DFT-LDA predicts that monoclinic Nb4Ta17Ti2MnS16 [Pm] has a shear modulus of 71 GPa and a Young's modulus of 182 GPa.